Simulation summary

Within the study of adsorption in BEEF-vdW (on RPBE's structures), an orthorhombic LiNb2O4(010) slab in Pnnm is found to have a σ_BEEF-vdW(ΔE_ads(H)) of 0.14 eV.

When Al5BO9 (Cmc21) is measured, the shear modulus is 85 GPa (ceramic, 99% dense) and the Young's modulus is 214 GPa (ceramic, 99% dense). mullite-type Al5BO9 was studied in r²SCAN, where its modulus of elasticity in shear equals 84 GPa and its Young modulus equals 218 GPa.

Ca3Pt2Al3 in Cmcm was studied in r²SCAN, where its computed band gap equals 0.0 eV.

Within RPA, on RPBE's structures, a MoB-type BW(001) slab (sites: 2) is found to have an E_ads^RPA(CO) of -1.50 eV.

cubic AuCo2Te4 in Fd-3m was studied in r2SCAN+rVV10, where its modulus of elasticity in shear equals 30 GPa and its Young modulus equals 81 GPa.

Within HSE06, Sr7MgRu8F48 in P1 is found to have a computed direct gap E_g^dir of 2.44 eV.

Rh3Se8 in R-3 was studied in r²SCAN, where its magnetization M equals 0.0 Bohr magnetons per atom.

rhombohedral B6CdO18SnSr6 in R-3 was studied in r²SCAN, where its bulk modulus equals 85 GPa.

monoclinic Ca2CdSe3 in Cc was studied in r2SCAN+rVV10, where its mean atomic volume equals 33 Å³/atom.

orthorhombic Te3Y2 in Fddd (no spin) was studied in r2SCAN+rVV10, where its mean atomic volume equals 35 Å³/atom.

Within r²SCAN, a hexagonal GeN3Ti4(20-23) slab in P63/mmc is found to have a specific surface energy of 1.9 J/m².

MgZrN2 in I41/amd was studied in G0W0@r2SCAN, before the exciton, where its computed G₀W₀ quasiparticle gap (excitonic effects neglected) equals 1.65 eV.